Calculated properties

HSE06 on r2SCAN geometries run on amorphous In-Ga-Zn-O (In:Ga:Zn = 1:3:2), O atom (neighbours Ga at 1.81 Å (which has 4 O), Ga at 1.82 Å (3 O); 3.04 Å from the defect) at an O vacancy with one H 3.6 Å away (charge 0; as H on metal; the missing O was bonded to 1 Ga and 3 Zn; the metals nearest to the vacant site are Zn at 1.4 Å, Ga at 1.8 Å, Ga at 3.2 Å, Zn at 3.4 Å and Ga at 3.6 Å) (remark: a learned potential made the glass; this form is never the stable one in HSE06) finished: spin-up minus spin-down s-electron count in the atomic PAW sphere = 0.002 electrons, on-site p spin magnetisation within the PAW radius = 0.048 electrons
r2SCAN+rVV10 on rescaled rev-vdW-DF2 geometries run on Ti on one top-plane Si site of the Si-terminated C49-TiSi2(021) surface, a shortest, c intermediate, b longest axis (remark: the same calculation in rev-vdW-DF2 missed its lab check on pure metals; the real surface would probably be partly covered by its own adatoms; metastable, as the impurity lies lower away from the site) finished: substitution energy E_sub (Ti on the Si site, elemental solid reference states) = 0.78 eV, impurity segregation energy, E(this site) − E(same site type 5.4 Å deep) = 0.25 eV
RPBE run on Si substituting for Cu at the Σ5 (310)[001] symmetric tilt grain boundary in fcc Cu, one Si atom per 0.20 nm² of boundary, pulled along its normal at 0 K with the lateral lattice held, 40-site bicrystal 3.6 Å across at its narrowest with boundaries 12 Å apart, strain counted from the clean bicrystal's length, tension positive (remark: not fully relaxed) finished: axial stress at an applied strain of 13.5% = 8.1 GPa, axial stress at an applied strain of 15% = 8.7 GPa
LAK on r2SCAN geometries run on amorphous In-Ga-Zn-O (In:Ga:Zn = 3:1:1), In atom (bonded to 6 O; 2.93 Å from the defect) at an O vacancy holding two H (charge 0; as two H on metals; the missing O was bonded to 2 In and 1 Ga; nearest metals In at 1.8 Å, Ga at 2.0 Å, In at 2.9 Å, Zn at 3.1 Å and In at 3.3 Å) (remark: such values missed their lab check, which had only other elements; a learned potential made the glass; includes a lasting rearrangement of the glass) finished: ¹¹⁵In quadrupolar coupling constant C_Q = 152 MHz
r2SCAN run on rutile GeO2 in P42/mnm, Si on Ge's site next to a vacancy of Ge, charge -2, C1 symmetry, atom: the defect's Si, with 6 O as neighbours finished: largest principal self-force constant with all other atoms frozen = 30.4 eV/Å², self-force constant along the middle principal axis with the rest of the lattice frozen = 22.8 eV/Å², smallest eigenvalue of the on-site force-constant matrix with all other atoms held fixed = 21.3 eV/Å²
DD-PBE0 on HSE06 geometries run on zinc-blende gallium phosphide in F-43m, defect pair of a cadmium-for-gallium substitution and a cadmium-for-gallium substitution (CdGa–CdGa), charge -1, spin 1/2, about C2v symmetry, nucleus: P with 2 Ga at 2.30 Å and 2 Cd at 2.52 Å, with the most spin finished: site spin magnetisation (Voronoi-cell integration) = 0.287 electrons
r2SCAN ΔSCF on r2SCAN+rVV10 geometries run on bare AlN(10-10), surface Al atom (bonded to 3 N, and to O of the adsorbate; 0.1 Å above the adsorbate-free surface's top heavy atom) beside intact adsorbed hexafluoroacetylacetone (enol), coverage 1.08 per nm² (remark: its lab check passed, but had no case like this; its calibration, in a metal, may not carry over; at best metastable, as a reacted form is lower) finished: Al 2p3/2 binding energy (referenced to the vacuum level of the adsorbate-free surface, calibrated to one measured line) = 78.61 eV
DD-r2SCAN run on 4H-silicon carbide in P63mc, defect pair of a beryllium-for-silicon substitution and a vanadium-for-silicon substitution, lowest-energy structure taken separately for each charge (remark: not checked against measurements) finished: lowest diagonal component of the elastic dipole tensor in its principal axes, for charge state -1 and a Fermi level at the valence band edge (positive if it swells the crystal) = -0.8 eV, intermediate principal value of the force dipole tensor (elastic dipole, positive for dilation of the crystal) in the -1 charge state, E_F at the valence band top = 1.7 eV, largest principal value of the elastic dipole tensor in charge state -1 with the Fermi level at the VBM (positive for lattice expansion) = 3.7 eV